With r2SCAN, we obtain for BaAu6O4 (Fm-3m) a calculated density of 6.63 g/cm3, a decomposition energy ΔEd (compound minus competing phases) of 320 meV/atom and an E_coh of 3.50 eV/atom. When TiLi2O3 (C2/c) is measured, the density is 3.42 g/cm³. With r²SCAN+U, we obtain for beta-TiLi2O3 (C2/c, No. 15) a calculated density of 3.44 g/cm3 and a decomposition energy ΔEd (compound minus competing phases) of -55 meV/atom. With r²SCAN+U, we obtain for Cu3CaO4 (Pm-3n, No. 223) a calculated density of 5.71 g/cm3. With r²SCAN+rVV10, we obtain for Bi2Tl (P6/mmm, No. 191) a calculated density of 11.03 g/cm3, a decomposition energy ΔEd (compound minus competing phases) of 18 meV/atom, an E_coh of 2.48 eV/atom and an electronic DOS g(EF) of 0.46 per eV per atom. With r²SCAN+rVV10, we obtain for KInP (C2/m) a calculated density of 3.58 g/cm3, a decomposition energy ΔEd (compound minus competing phases) of -56 meV/atom and an E_coh of 2.89 eV/atom. With r2SCAN, we obtain for GeBr2 (R-3m, No. 166) a calculated density of 4.16 g/cm3 and an E_coh of 2.73 eV/atom. Calculations on TmNaF4 (P3, No. 143) with r2SCAN yield a calculated density of 6.46 g/cm3 and a decomposition energy ΔEd (compound minus competing phases) of -41 meV/atom. Calculations on Pd3Ni2 (P4/m, No. 83) with r2SCAN yield a calculated density of 10.85 g/cm3, a decomposition energy ΔEd (compound minus competing phases) of 51 meV/atom, an E_coh of 4.29 eV/atom and an electronic DOS g(EF) of 1.22 per eV per atom. With r²SCAN+rVV10, we obtain for Ge3Te2Se (P-3m1, No. 164) a calculated density of 6.21 g/cm3, a decomposition energy ΔEd (compound minus competing phases) of 64 meV/atom and an E_coh of 3.38 eV/atom. With r²SCAN+rVV10, we obtain for Au4SiSe4 (Pban, No. 50) a calculated density of 7.79 g/cm3 and an E_coh of 3.57 eV/atom. With r2SCAN, we obtain for K2GeH2 (P21/m) a calculated density of 2.14 g/cm3, a decomposition energy ΔEd (compound minus competing phases) of 16 meV/atom and an E_coh of 2.29 eV/atom. With r2SCAN, we obtain for RhBO3 (Cmcm, No. 63) a calculated density of 5.68 g/cm3, a decomposition energy ΔEd (compound minus competing phases) of 75 meV/atom and an E_coh of 5.71 eV/atom.